First-principles data

Crystal & Symmetry & System & Functional & Work function [eV] \\
\hline
Fe$_{3}$Cd$_{2}$B (iron cadmium boride) & P4$_{1}$32 & (100) facet & r2SCAN & 3.96 \\
Sc$_{4}$Cu$_{7}$Be intermetallic & P$\bar{3}$m1 & (10$\bar{1}$0) facet & r2SCAN & 3.42 \\